Simulation summary

Task: estimate the r2SCAN result for NaCoNi2O6 (space group C2/m).
Answer: closest atom–atom distance 1.862 angstrom